{"formula": "amorphous In-Ga oxide (In:Ga = 1:5)", "case": "H atom (nearest O at 0.982 and 2.42 Å; its O has Ga at 1.92 Å (which has 3 O), In at 2.13 Å (6 O)) at an O vacancy with one H 3.1 Å away (charge 0; as a hydroxyl; the missing O was bonded to 1 In and 2 Ga; the metals nearest to the vacant site are Ga at 1.5 Å, Ga at 1.5 Å, Ga at 3.0 Å, In at 3.0 Å and In at 3.4 Å)", "xc": "r2SCAN", "remark": "a learned potential made the glass; this form is never the stable one in HSE06", "net s spin on the atom (in its PAW sphere) [electrons]": -0.005}
{"formula": "amorphous GaZnO_x (Ga/Zn = 2/1)", "case": "O atom (neighbours Ga at 1.83 Å (which has 4 O), Ga at 1.83 Å (3 O), Zn at 1.97 Å (4 O); 2.88 Å from the defect) at an O vacancy (charge +1; the missing O was bonded to 2 Ga and 1 Zn; nearest metals Ga at 1.9 Å, Zn at 2.5 Å, Zn at 2.9 Å, Ga at 3.2 Å and Ga at 3.5 Å)", "xc": "LAK on r2SCAN geometries", "remark": "a learned potential made the glass; this form is never the stable one in HSE06", "net s spin on the atom (in its PAW sphere) [electrons]": 0.008, "net p spin on the atom (in its PAW sphere) [electrons]": 0.073}